Relaxed structures from a DFT study of C on As's site next to a vacancy of B in BAs (F-43m)

They can include metastable forms, forms that only their symmetry keeps from distorting, and reference structures, such as a clean host or a free molecule. Many lattices were held, and may come from another functional. Learned potentials proposed many of the starting structures, and made any amorphous part.

A supercell with the defect (31 As, 31 B and 1 C atoms, charge -1, net moment 3 μB), relaxed in r2SCAN:
63
Lattice="0 9.569 0 -9.569 0 0 0 0 9.569" pbc="T T T"
B -4.747 0.022 0.004
B -4.767 4.782 0.014
B -7.204 7.139 0.011
B -2.402 7.148 0.022
B -2.129 2.54 0.141
B -0.145 4.519 0.144
C -0.929 3.31 0.929
As -8.379 1.199 1.171
As -3.516 1.252 1.195
As -5.978 3.586 1.193
As -8.437 5.902 1.207
As -3.595 5.966 1.243
As -5.988 8.378 1.195
As -1.2 8.359 1.2
B -0.141 2.54 2.129
B -7.182 0.012 2.389
B -2.393 0.003 2.393
B -4.759 2.412 2.383
B -7.177 4.788 2.395
B -0.021 7.149 2.402
B -4.789 7.183 2.398
As -1.195 1.252 3.516
As -8.431 3.596 3.515
As -5.975 1.209 3.575
As -3.59 3.624 3.589
As -5.992 5.988 3.591
As -1.242 5.967 3.595
As -8.383 8.369 3.576
As -3.592 8.384 3.592
B -0.004 0.022 4.747
B -7.197 2.401 4.745
B -4.784 0.017 4.783
B -2.383 2.412 4.758
B -4.784 4.802 4.784
B -0.014 4.783 4.767
B -7.189 7.18 4.785
B -2.398 7.183 4.789
As -8.367 1.193 5.957
As -3.575 1.21 5.974
As -5.979 3.589 5.979
As -1.193 3.586 5.977
As -8.382 5.974 5.983
As -3.591 5.988 5.991
As -5.979 8.375 5.979
As -1.195 8.377 5.988
B -2.39 0.012 7.182
B -9.554 2.376 7.161
B -4.745 2.401 7.196
B -7.183 4.771 7.183
B -2.395 4.788 7.176
B -0.011 7.139 7.204
B -4.785 7.18 7.189
B -7.173 9.564 7.173
As -5.957 1.193 8.367
As -1.171 1.199 8.379
As -8.38 3.563 8.38
As -3.516 3.596 8.431
As -1.207 5.902 8.437
As -5.983 5.974 8.382
As -8.372 8.349 8.372
As -3.575 8.369 8.383
B -7.161 2.376 9.554
B -9.558 9.549 9.558

A supercell with the defect (31 As, 31 B and 1 C atoms, charge -1, net moment 3 μB), relaxed in HSE06:
63
Lattice="0 9.569 0 -9.569 0 0 0 0 9.569" pbc="T T T"
B -4.746 0.023 0.004
B -4.765 4.781 0.015
B -7.203 7.139 0.011
B -2.399 7.151 0.019
B -2.13 2.538 0.137
B -0.14 4.52 0.14
C -0.923 3.305 0.923
As -8.379 1.198 1.171
As -3.515 1.252 1.194
As -5.978 3.585 1.193
As -8.437 5.901 1.205
As -3.597 5.973 1.241
As -5.988 8.377 1.195
As -1.199 8.36 1.199
B -0.137 2.538 2.129
B -7.183 0.012 2.389
B -2.392 0.003 2.392
B -4.761 2.409 2.383
B -7.176 4.788 2.394
B -4.791 7.187 2.4
B -0.019 7.151 2.399
As -1.194 1.252 3.515
As -8.432 3.595 3.514
As -5.977 1.208 3.576
As -3.601 3.615 3.6
As -5.993 5.988 3.591
As -1.24 5.974 3.597
As -8.384 8.369 3.575
As -3.593 8.385 3.593
B -0.004 0.023 4.746
B -7.197 2.402 4.744
B -4.784 0.017 4.784
B -2.384 2.41 4.76
B -4.788 4.804 4.788
B -0.015 4.782 4.765
B -7.189 7.181 4.785
B -2.4 7.186 4.791
As -8.368 1.192 5.957
As -3.576 1.208 5.976
As -5.981 3.588 5.981
As -1.194 3.585 5.978
As -8.383 5.973 5.982
As -3.591 5.988 5.992
As -5.98 8.374 5.98
As -1.195 8.378 5.988
B -2.389 0.011 7.182
B -9.554 2.377 7.16
B -4.744 2.402 7.197
B -7.183 4.772 7.183
B -2.394 4.788 7.176
B -0.011 7.139 7.203
B -4.785 7.181 7.189
B -7.173 9.565 7.173
As -5.957 1.192 8.368
As -1.171 1.198 8.379
As -8.38 3.562 8.38
As -3.514 3.595 8.432
As -1.205 5.901 8.437
As -5.982 5.973 8.383
As -8.372 8.349 8.372
As -3.575 8.369 8.384
B -7.16 2.377 9.554
B -9.557 9.55 9.557

A supercell with the defect (31 As, 31 B and 1 C atoms, charge -1, net moment 3 μB), relaxed in PBEsol:
63
Lattice="0 9.569 0 -9.569 0 0 0 0 9.569" pbc="T T T"
B -4.745 0.022 0.006
B -4.766 4.783 0.015
B -7.206 7.136 0.014
B -2.403 7.145 0.025
B -2.125 2.547 0.146
B -0.152 4.513 0.152
C -0.924 3.302 0.924
As -8.38 1.199 1.174
As -3.513 1.255 1.192
As -5.977 3.586 1.194
As -8.442 5.899 1.206
As -5.988 8.377 1.194
As -1.201 8.357 1.201
As -3.587 5.956 1.255
B -0.146 2.547 2.124
B -7.18 0.012 2.391
B -2.392 0.003 2.392
B -4.754 2.416 2.383
B -7.177 4.788 2.395
B -0.024 7.145 2.404
B -4.789 7.183 2.399
As -1.192 1.255 3.513
As -8.434 3.594 3.515
As -5.971 1.213 3.574
As -3.579 3.64 3.577
As -5.993 5.988 3.592
As -1.255 5.957 3.587
As -8.384 8.368 3.575
As -3.592 8.386 3.592
B -0.006 0.023 4.745
B -7.196 2.403 4.743
B -4.783 0.02 4.783
B -2.383 2.417 4.752
B -4.782 4.802 4.782
B -0.015 4.785 4.766
B -7.19 7.181 4.786
B -2.399 7.183 4.788
As -8.367 1.193 5.957
As -3.574 1.213 5.971
As -5.978 3.589 5.978
As -1.194 3.587 5.977
As -8.383 5.975 5.983
As -3.592 5.988 5.992
As -5.979 8.377 5.979
As -1.194 8.377 5.987
B -2.392 0.012 7.179
B -9.556 2.377 7.162
B -4.743 2.403 7.196
B -7.182 4.77 7.182
B -2.395 4.788 7.176
B -0.014 7.137 7.206
B -4.786 7.181 7.19
B -7.175 9.565 7.175
As -5.957 1.193 8.367
As -1.174 1.199 8.38
As -8.382 3.564 8.382
As -3.515 3.594 8.433
As -1.206 5.898 8.441
As -5.983 5.974 8.383
As -8.373 8.349 8.373
As -3.575 8.368 8.385
B -7.162 2.377 9.556
B -9.56 9.55 9.56

A supercell with the defect (31 As, 31 B and 1 C atoms, charge -1, net moment 3 μB), relaxed in RPBE:
63
Lattice="0 9.569 0 -9.569 0 0 0 0 9.569" pbc="T T T"
B -4.746 0.022 0.006
B -4.765 4.782 0.016
B -7.205 7.136 0.014
B -2.403 7.143 0.026
B -2.13 2.547 0.147
B -0.153 4.518 0.153
C -0.933 3.312 0.933
As -8.381 1.2 1.175
As -3.514 1.256 1.191
As -5.978 3.586 1.193
As -8.442 5.9 1.205
As -5.986 8.376 1.194
As -1.201 8.357 1.201
As -3.58 5.948 1.262
B -0.147 2.548 2.13
B -7.18 0.011 2.391
B -2.392 0.004 2.392
B -4.753 2.417 2.382
B -7.177 4.788 2.395
B -0.026 7.144 2.404
B -4.787 7.18 2.398
As -1.191 1.256 3.513
As -8.434 3.593 3.515
As -5.97 1.214 3.574
As -3.567 3.65 3.565
As -1.261 5.949 3.58
As -5.992 5.988 3.591
As -8.385 8.367 3.575
As -3.592 8.385 3.592
B -0.006 0.023 4.746
B -7.196 2.403 4.743
B -4.784 0.019 4.783
B -2.383 2.418 4.751
B -4.779 4.801 4.779
B -0.016 4.784 4.765
B -7.19 7.181 4.787
B -2.398 7.181 4.787
As -8.367 1.194 5.957
As -3.574 1.214 5.969
As -5.976 3.589 5.976
As -1.193 3.587 5.977
As -8.383 5.975 5.982
As -3.591 5.988 5.992
As -5.979 8.377 5.979
As -1.194 8.376 5.986
B -2.391 0.011 7.18
B -9.556 2.377 7.162
B -4.743 2.403 7.196
B -7.181 4.77 7.182
B -2.395 4.788 7.176
B -0.014 7.137 7.206
B -4.786 7.18 7.19
B -7.175 9.564 7.175
As -5.957 1.193 8.367
As -1.175 1.2 8.381
As -8.383 3.566 8.382
As -3.515 3.593 8.433
As -1.205 5.9 8.441
As -5.981 5.974 8.384
As -8.372 8.349 8.373
As -3.575 8.367 8.386
B -7.163 2.376 9.556
B -9.56 9.549 9.56
